Within PBEsol, Fe2NiPtB4 in Pm (2 + 2 superlattice) is found to have a mean nearest-neighbour (NN) distance of nickel for a coordination number of 7 of 2.129 Å and a mean nearest-neighbour (NN) distance of platinum for a coordination number of 7 of 2.250 Å.